DFT results

Calculations on AgIrY2 in Fm-3m with r2SCAN yield a crystallographic density D_x of 9.23 g/cc, an energy above the convex hull of competing phases of 15 meV per atom, a cohesive energy of 5.19 eV per atom and a DOS at the Fermi level of 0.56 per eV per atom. With r2SCAN, we obtain for Ba3Ti3O6(BO3)2 in P31m a crystallographic density D_x of 4.95 g/cc and a cohesive energy of 6.55 eV per atom. Calculations on Ti5Pd25Te8 in I4/m with PBEsol yield a crystallographic density D_x of 8.83 g/cc, an energy above the convex hull of competing phases of 68 meV per atom and a DOS at the Fermi level of 0.41 per eV per atom. Calculations on SrTl2Te2 in P4/nmm with optB86b-vdW yield a crystallographic density D_x of 7.10 g/cc and an energy above the convex hull of competing phases of 62 meV per atom. Calculations on CsSbS2 in C2/c with r2SCAN+rVV10 yield a crystallographic density D_x of 3.73 g/cc, an energy above the convex hull of competing phases of 27 meV per atom and a cohesive energy of 3.30 eV per atom. Calculations on As2TeSe2 in C2/m with r2SCAN+rVV10 yield a crystallographic density D_x of 5.55 g/cc, an energy above the convex hull of competing phases of 2 meV per atom and a cohesive energy of 2.90 eV per atom. With r2SCAN+rVV10, we obtain for BiAgBa2 in Fm-3m a crystallographic density D_x of 6.74 g/cc, an energy above the convex hull of competing phases of 48 meV per atom and a cohesive energy of 3.32 eV per atom. With r2SCAN, we obtain for BaNb2O6 in C2/m a crystallographic density D_x of 4.93 g/cc, an energy above the convex hull of competing phases of 37 meV per atom and a cohesive energy of 6.63 eV per atom. As measured, BaNb2O6 (orthorhombic) has a density of 5.44 g/cm³ (298 K). With r2SCAN+U, we obtain for h-MnYO3 in P6_3cm a crystallographic density D_x of 5.12 g/cc and an energy above the convex hull of competing phases of -30 meV per atom. In the lab, MnYO3 (P63cm) shows a density of 5.14 g/cm³ (hexagonal, single crystal). Calculations on K2Ba9Sn3O4 in Cmmm with r2SCAN+rVV10 yield a crystallographic density D_x of 5.15 g/cc, an energy above the convex hull of competing phases of 38 meV per atom, a cohesive energy of 4.04 eV per atom and a DOS at the Fermi level of 0.04 per eV per atom. Calculations on CsTh2Sb3 in P-3m1 with r2SCAN yield a crystallographic density D_x of 6.76 g/cc, an energy above the convex hull of competing phases of 11 meV per atom and a cohesive energy of 4.34 eV per atom. Calculations on AuCuGdGe24Si32P5 in P1 with r2SCAN yield a crystallographic density D_x of 3.96 g/cc, an energy above the convex hull of competing phases of 105 meV per atom and a cohesive energy of 4.22 eV per atom. Calculations on Be2CuCo in P4/mmm with r2SCAN yield a crystallographic density D_x of 6.43 g/cc, an energy above the convex hull of competing phases of 7 meV per atom, a cohesive energy of 4.24 eV per atom and a DOS at the Fermi level of 0.31 per eV per atom. With r2SCAN, we obtain for Ti12Ta6B36H in Cm (no spin) a crystallographic density D_x of 7.20 g/cc, a cohesive energy of 6.94 eV per atom and a DOS at the Fermi level of 0.231 per eV per atom. With r2SCAN+rVV10, we obtain for SrPd5Sn3 in Cmcm a crystallographic density D_x of 8.62 g/cc, an energy above the convex hull of competing phases of 52 meV per atom, a cohesive energy of 4.45 eV per atom and a DOS at the Fermi level of 0.43 per eV per atom. With r2SCAN, we obtain for Sn12GdSr2RbO16 in P3 a crystallographic density D_x of 5.76 g/cc, an energy above the convex hull of competing phases of 75 meV per atom and a cohesive energy of 4.70 eV per atom. With r2SCAN+rVV10, we obtain for Ba3SnTe5 in I4/mcm a crystallographic density D_x of 5.66 g/cc, an energy above the convex hull of competing phases of 85 meV per atom and a cohesive energy of 3.93 eV per atom. With r2SCAN, we obtain for Nb2Sr2O7 in Fd-3m a crystallographic density D_x of 5.20 g/cc, an energy above the convex hull of competing phases of 75 meV per atom and a cohesive energy of 6.43 eV per atom. In the lab, Nb2Sr2O7 (Cmc21) shows a density of 5.206 g/cm³ (from XRD lattice parameters). Calculations on TiCu4Te4 in P-43m with r2SCAN yield a crystallographic density D_x of 6.30 g/cc and a cohesive energy of 3.60 eV per atom. With r2SCAN, we obtain for Ba3GaN3 in Cmcm a crystallographic density D_x of 5.71 g/cc, an energy above the convex hull of competing phases of 62 meV per atom and a cohesive energy of 3.97 eV per atom. With r2SCAN+rVV10, we obtain for Mo6ThSe6S2 in R-3 a crystallographic density D_x of 7.47 g/cc, an energy above the convex hull of competing phases of -13 meV per atom and a cohesive energy of 5.26 eV per atom. Calculations on HgNa4Te2 in P4/mmm with r2SCAN yield a crystallographic density D_x of 4.37 g/cc, an energy above the convex hull of competing phases of 47 meV per atom and a cohesive energy of 2.25 eV per atom. With r2SCAN, we obtain for CrW in Pm-3m a crystallographic density D_x of 14.35 g/cc, an energy above the convex hull of competing phases of 144 meV per atom, a cohesive energy of 5.58 eV per atom and a DOS at the Fermi level of 0.47 per eV per atom. With r2SCAN, we obtain for BeSi2C3 in P6_3/mmc a crystallographic density D_x of 3.04 g/cc, an energy above the convex hull of competing phases of 325 meV per atom and a cohesive energy of 5.94 eV per atom.